trigonal GeBi3SbTe7 [P3m1, #156]
functional: HSE03
remark: doubtful: the step to a band edge, which was taken from another method's bands, may not hold here
theoretical minimum direct band gap: 0.527 eV

rhombohedral ZrTaCN [R3m, #160], biaxial ε∥ = +4.5%, (0001) plane
functional: DFT (PBE)
strain component in the direction normal to (0001): -3.238 %

orthorhombic NiAg [Cmmm, #65]
functional: DFT (PBEsol)
average vF: 2.998 10⁵ m/s
largest atomic spin magnetic moment: 0.188 Bohr magnetons

cubic SrHfO3 [Pm-3m, #221], 4.5 GPa
functional: rSCAN
average volume per atom: 13 Å^3/atom

AuCuHgI4 [P222]
functional: DFT (PBEsol)
formation energy from the elements: -0.4 eV/atom

tetragonal CoAu3AgCd3 [P4mm, #99], [001] axis strained uniaxially by -2.4%
functional: DFT (PBEsol)
theoretical energy gap: 0.0 eV

orthorhombic W3MoO12 [Cmmm, #65]
functional: DFT-LDA
longest W bond length in the first coordination shell: 1.901 Å

orthorhombic SnSi3Ge4 [Amm2, #38]
functional: CHGNet 0.3.0 (machine-learned potential)
remark: without LO-TO splitting
ω_max(Γ): 271 cm^-1